Simulation summary

At the r2SCAN meta-GGA level, a neutral Pd vacancy (site 5 of 5) in V-Cr-Pd compound VCrPd14 (P4/mmm) (supercell size: 32 atoms) shows a density of states within about 0.4 eV of the Fermi level of 1.152 states/eV per atom, a spin polarisation near the Fermi level of 30.71 % and a largest spin moment on one atom of 3.390 μB.
At the GGA-PBEsol level, a (010)-oriented surface of barium silver aluminum selenide BaAg2AlSe4 (I222) (10.7 Å slab) shows a work function of 5.57 eV.